Computed values

Mg2Ag3In3 (P-6m2) was studied in PBEsol (remark: doubtful: it includes the strain energy of another functional's geometry), where its heat of formation equals -0.09 eV per atom. orthorhombic TiVO4 (Pmn2_1, No. 31) was studied in r2SCAN, where its magnetization M equals 0.17 μ_B/atom. Within PET-OMat-S (machine-learned potential), rhombohedral TiBiFe2O6 (R3, No. 146) (+2.4% uniaxial strain along [1-100]) (remark: not the ground state) is found to have a strain energy of 3.059 meV per atom and a uniaxial stress (tension positive) of 3.424 GPa. cubic IrCu (Pm-3m, No. 221) was studied in SevenNet-l3i5 (machine-learned potential), where its V/N equals 13.2 Å³ per atom.